TmTe in Fm3̄m; r²SCAN; density ρ 8.87 g cm⁻³; E_compound − E_competing phases 46 meV/atom; D(E_F) 0.54 per eV per atom